Calculated properties

| Crystal | Symmetry | System | Theory | Result | measured |
|---|---|---|---|---|---|
| trigonal ordered Mg0.5Zn0.5O | P3m1, trigonal | - | r²SCAN | calculated bandgap 2.29 eV | Mg0.5Zn0.5O (alloy): band gap = 4.5 eV (film, metastable solid solution) |
| CoNiSi4 | C2/m | +3% uniaxial strain along [001] | GFN1-xTB (tight binding) | ΔE vs. the undeformed cell 2.164 meV atom⁻¹; uniaxial normal stress (compression negative) 1.534 GPa | - |